Simulation summary

- triclinic SbAsN₂O₂ [P1, triclinic]: DFT-LDA (remark: doubtful: it relaxed to a cell whose proportions differ from the given one's by over 8%) me* 0.46 m_0
- rhombohedral AlGa₂InO₆ [R3̄, rhombohedral]: TM me* 0.27 m_0
- monoclinic Pb₂AgClBr₄ [C2/m, monoclinic]: PBEsol+D3(BJ) me* 0.37 m_0
- LiCrBr4 [P2/m], sheet, 2 layers: LDA+U me* 0.97 m_0
- tetragonal CaSr₄O₅ [I4/m, tetragonal]: r²SCAN-L (remark: doubtful) me* 0.54 m_0
- rhombohedral MgBaS₂O₈ [R3̄, rhombohedral]: DFT-LDA me* 0.50 m_0
- tetragonal InTlAg₂S₄ [I4̄, tetragonal]: r²SCAN (remark: doubtful: the gap is so narrow that the bands may be inverted) me* 0.06 m_0
- monoclinic SiGeS₂Se₂ [P2₁, monoclinic]: DFT-LDA me* 1.16 m_0
- monoclinic SnSe₅ [C2/m, monoclinic]: r²SCAN+D3(BJ) me* 0.30 m_0
- monoclinic Pb₂CaBr₆ [C2/m, monoclinic]: r²SCAN+rVV10 me* 0.55 m_0
- orthorhombic Zn₄CdS₅ [Imm2, orthorhombic]: r²SCAN+D4 me* 0.19 m_0
- orthorhombic indium(III) sulfide [Cmc2₁, orthorhombic], two-dimensional (2D) nanosheet, 1-layer-thick film: rVV10 me* 0.25 m_0